First-principles data

TiN (space group Fm-3m), A step (close-packed, with a square microfacet) on the Ti-ended (111) surface, unreconstructed, one layer high, from the vicinal (113) surface with terraces 4.3 Å wide, lowest-energy edge termination in PBEsol at midway chemical potentials, whose least coordinated atom is N with 3 neighbours, with 1.3 more N atoms per period than the crystal and its terraces would have by PBEsol → decrease in step formation energy per step period upon structural relaxation 753 meV, total coordination deficit per step period relative to the terraces (r_cut = 2.53 Å) 0.00, period along the step edge 2.98 Å, ledge height 2.43 Å
W (space group Im-3m), ledge along [0-11] characteristic of vicinal planes tilted towards (100) from the (211) face, no reconstruction, monolayer-high, from the (12 5 5) vicinal surface with 15.5 Å wide terraces by PBEsol → decrease in step formation energy per step period upon structural relaxation -6 meV, total coordination deficit per step period relative to the terraces (r_cut = 3.28 Å) 0.67, period along the step edge 4.46 Å, ledge height 1.29 Å